crystal	symmetry	system	functional	remark	result
free-standing (101) slab of tetragonal (P42/nmc) ZrO₂ with 6 cation layers	-	indexed using lattice parameters 3.6, 3.6 and 5.2 Å, nothing adsorbed, 1 Zn-for-Zr substitution(s) with 1 O vacancy per 45 Å² cell, dopants at the film center	r²SCAN+rVV10	not checked against measurements; the doped film is only metastable	mean effective co-ordination number of zinc 5.1; average Zn–ligand distance in the first coordination shell 2.141 Å; average Bader charge on the zinc atoms 1.38 e; minimum distance between Zn and the oxygen vacancy 4.18 Å; average bond vector change in regions remote from the dopants 0.14 Å
amorphous gallium zinc oxide with an atomic Ga:Zn ratio of 1:1	-	H atom (neighbours Ga at 1.54 Å (which has 3 O); nearest O at 2.71 and 2.78 Å) at an O vacancy holding one H (charge -1; as H on metal; the missing O was bonded to 2 Ga and 1 Zn; nearest metals Zn at 1.7 Å, Ga at 1.7 Å, Ga at 2.1 Å, Zn at 3.4 Å and Ga at 3.5 Å)	HSE06 on r²SCAN geometries	such values missed their lab check, which had only other elements; a learned potential made the glass; metals trap two of the electrons	²H NMR quadrupolar coupling parameter C_Q 0.081 MHz; asymmetry parameter of the nuclear quadrupole interaction 0.08
monoclinic ZrO₂	#14	Coᵢ center, lowest-energy structure on the migration pathway	DFT-PBEsol	a rival form or path lies close; the supercell may bias an open shell's anisotropy; not checked against measurements	lowest eigenvalue of the elastic dipole tensor in charge state +2, with the Fermi level at the VBM (positive for lattice expansion) 0.3 eV; intermediate principal double-force moment of the defect (elastic dipole, positive = expansive), charge +2, Fermi level at the top of the valence band 6.0 eV; maximum eigenvalue of the elastic dipole tensor P_ij for q = +2 and E_F = E_VBM (positive = expansive) 9.7 eV
α-cristobalite SiO₂(101) surface with 4.9 single silanol groups/nm²	-	reaction O-GaEt(OH)* + H2O → O-Ga(OH)2* + C2H6 (co-reactant's ligand exchange; following O-H* + GaEt3 → O-GaEt2* + C2H6 and then O-GaEt2* + H2O → O-GaEt(OH)* + C2H6; the grafted Ga is bonded to one O and one OH of the surface), slab area 1.63 nm² per cell	r²SCAN+rVV10	-	μ_after − μ_before for the surface in this step (per cell, outward component, without any gaseous product) -0.61 e Å
MgO	Fm-3m	Li on Mg's site next to N on O's site, charge +3, spin 1/2, about Cs symmetry, nucleus: Mg with 6 O at 2.03 to 2.38 Å, 3.3 Å from the atom with the most spin, mean of 2 alike	PBEsol on HSE06 geometries	-	e²qQ/h for ²⁵Mg 7.21 MHz; atomic spin population (Voronoi partitioning) 0.003 electrons
amorphous indium zinc oxide with an atomic In:Zn ratio of 1:3	-	O atom (bonded to 4 Zn; 3.52 Å from the defect) at interstitial H (charge -1; as a hydroxyl; nearest metals Zn at 2.3 Å, Zn at 2.4 Å, Zn at 2.5 Å, Zn at 2.5 Å and Zn at 2.5 Å)	DFT-r2SCAN	such values missed their lab check; a learned potential made the glass; it may ionize in a larger cell; metals trap two of the electrons, and in HSE06 such forms are almost never as stable as charge +1	¹⁷O quadrupole coupling constant (C_Q) 1.61 MHz; asymmetry parameter of the nuclear quadrupole interaction 0.55
Ga2In≡As• dangling-bond center near the Al₂O₃/In₀.₅Ga₀.₅As(110) interface	-	1.1 Å into the In0.5Ga0.5As from interface 2, the lower (110) face of In0.5Ga0.5As against Al2O3, total charge 0, reaction: As-H → bare As + H on a nearby anion	DFT-HSE06	one path at one site in one model; an end point may not be fully relaxed; the path dips below its start; not checked against measurements	ΔE = E_final − E_initial 0.06 eV
β-Si₃N₄(0001) with 6.0 × 10¹⁴ OH/cm² and 6.0 × 10¹⁴ NH/cm²	-	etch step (*N)Si(OH)3 + H2O(g) → *NH + Si(OH)4(g) (H2O breaking the last Si-N back bond, with a neighbouring group of the surface as the proton's relay; once the site has reacted with 2 H2O), supercell cross-section 1.50 nm²	HSE06-D3(BJ)//r²SCAN+rVV10	r2SCAN+rVV10 missed its lab check on barriers; the reference surface relaxed to a lower form; the surface is metastable, as it has a lower form	E(TS) − E(adsorbed reactants) 1.81 eV; energy of the transition state with respect to the infinitely separated reactants 1.19 eV; E_a,rev (from adsorbed products) 1.88 eV